DFT results

compound	case	functional	remark	mean O-Ge ICOHP (added O bonded to 2 Ge) [eV]	mean O-Ge bond order ICOBI (added O bonded to 2 Ge)
Ge(110) with 1 ML on-top H (one per top Ge) and 26.5 O/nm² adsorbed	surface unit cell of 1.36 nm²	r2SCAN+rVV10	a rebuilt layer, which a real surface needn't reach; from a provisional projection	-7.46	0.75